DFT results

- FePdNi₆ [P6̄m2], neutral Ni vacancy defect (site 1 of 2), 24-atom host supercell: HISS largest atomic spin magnetic moment 3.382 μB
- Mg₂NiBr₆ [C2/m], freestanding sheet, number of layers: 1: HSE06+D3 largest atomic spin magnetic moment 1.615 μB
- α-Sr₂CuB₂O₆: LDA+U largest atomic spin magnetic moment 0.607 μB
- KCrS₂ (potassium chromium disulfide) [P3̄m1]: SCAN+rVV10 largest atomic spin magnetic moment 3.015 μB [measured: KCrS2 (R-3m): ordered moment 3.04 μB (for Cr, powder neutron diffraction)]
- Sr2OsH6 [Fm-3m], neutral Sr vacancy, 72-atom cell: DFT (r2SCAN) (remark: doubtful) largest atomic spin magnetic moment 0.239 μB
- CrIn₂SbO₈ [Cmmm]: DFT-LDA largest atomic spin magnetic moment 1.233 μB
- EuHgPb [P63mc], (10-10) surface, 17.2 Å film: DFT (r2SCAN) largest atomic spin magnetic moment 6.587 μB
- ZnMoF₆ [C2/m], freestanding sheet, number of layers: 1: HSE03 largest atomic spin magnetic moment 1.745 μB
- Mn3FeP2 [Pm], Cr substituting for Fe, 1 in 4: r²SCAN+rVV10 (remark: doubtful) largest atomic spin magnetic moment 3.674 μB
- triclinic CaGe₂O₅, C incorporated on the O sublattice (site 4 of 5), 5% C-doped: DFT (PBEsol) (remark: doubtful: two programs disagree under PBEsol) largest atomic spin magnetic moment 0.999 μB
- β-bismuth tantalate, Nb incorporated on the Bi sublattice (site 1 of 2), on 1 of 4 sublattice sites: hybrid DFT (HSE06) (remark: doubtful: differences from other cells or methods may come from unequal k-meshes, smearings or other settings) largest atomic spin magnetic moment 1.174 μB
- TlCrO₂Cl₂ [Pmm2]: vdW-DF2 largest atomic spin magnetic moment 2.774 μB
- Rb2VCl4Br2 [I4/mmm], (101) surface, 11.5 Å film: r²SCAN+D3(BJ)-ATM largest atomic spin magnetic moment 1.004 μB
- MnTe2S6 [C2/m]: B3LYP largest atomic spin magnetic moment 3.295 μB
- Ti2VO6 [Pnnm], (100) surface, 9.3 Å film: DFT (r2SCAN) largest atomic spin magnetic moment 1.349 μB
- HNiOCl(112̄0) [P6₃mc], t_film = 8.3 Å: HISS largest atomic spin magnetic moment 1.754 μB